First-principles data

NaAgSc2O4 (space group P63/mmc) was studied in r²SCAN+rVV10, where its magnetic moment equals 0.00 μB/atom.

Within r2SCAN, NaBiO₃ (sodium bismuthate) (space group No. 161) is found to have a magnetic moment of 0.00 μB/atom.

NaTi₂Cl₆ (space group No. 12) was studied in r²SCAN+U (remark: the magnetic order is undecided), where its magnetic moment equals 0.33 μB/atom.

Within r²SCAN+rVV10, InBrCl₂ (space group No. 66) is found to have a magnetic moment of 0.00 μB/atom.

B₃₇N₃₅ (space group No. 6) was studied in r²SCANh, where its magnetic moment equals 0.00 μB/atom.

Ta₅AlC₆ (space group No. 12) was studied in r2SCAN, where its magnetic moment equals 0.00 μB/atom.

ZrSi (space group Immm) was studied in r2SCAN, where its magnetic moment equals 0.00 μB/atom.

NiRuPt₄ (space group No. 156) was studied in r2SCAN (remark: the magnetic order is undecided), where its magnetic moment equals 0.00 μB/atom.

Within r²SCAN+rVV10, CsHf₁₂Sb₆P₆Te₃ (space group No. 157) is found to have a magnetic moment of 0.00 μB/atom.

Lu2Hf2N (space group P-3m1) was studied in r2SCAN (remark: the magnetic order is undecided), where its magnetic moment equals 0.21 μB/atom.

Within r²SCAN+rVV10, CsAsS₃ (space group No. 12) is found to have a magnetic moment of 0.00 μB/atom.

Within r²SCAN+rVV10, LiAl₄Sb₄I (space group No. 31) is found to have a magnetic moment of 0.00 μB/atom.

Re₄OsN (space group No. 187) was studied in r2SCAN, where its magnetic moment equals 0.00 μB/atom.

La3TaO7 (space group Pnma) was studied in HSE06, where its magnetic moment equals 0.00 μB/atom.

Within r2SCAN, TaRu (space group P4/mmm) is found to have a magnetic moment of 0.00 μB/atom.

Li₅AuO₄ (space group No. 12) was studied in PBE0, where its magnetic moment equals 0.00 μB/atom.

Within r2SCAN, SiB₁₂C₂ (space group No. 8) is found to have a magnetic moment of 0.00 μB/atom.

Sc2Al2Si11C11O6 (space group P3m1) was studied in r²SCAN+rVV10, where its magnetic moment equals 0.00 μB/atom.

Within r²SCAN+rVV10, CsMg₅H₁₁ (space group No. 113) is found to have a magnetic moment of 0.00 μB/atom.

GdAl₃₁O₄₈ (space group No. 1) was studied in r2SCAN (remark: the magnetic order is undecided), where its magnetic moment equals 0.09 μB/atom.

Sr3In (space group Pnma) was studied in r2SCAN (remark: the magnetic order is undecided), where its magnetic moment equals 0.24 μB/atom.

Na₂GeO₃ (sodium germanate) (space group No. 144) was studied in PBEsol, where its magnetic moment equals 0.00 μB/atom.

Nb₅SbSe₃ (space group No. 8) was studied in r²SCAN+rVV10, where its magnetic moment equals 0.00 μB/atom.

Within r2SCAN, Th₃ScAl₈ (space group No. 191) is found to have a magnetic moment of 0.00 μB/atom.